Formula & Symmetry & Case & Method & Cell volume per atom [Å3/atom] \\
\hline
rhombohedral ordered W$_{0.5}$Mo$_{0.5}$B$_2$ & R$\bar{3}$m, rhombohedral & -0.75% biaxial strain in the (10-10) plane & PET-OMAD-S (machine-learned potential) & 8.9 \\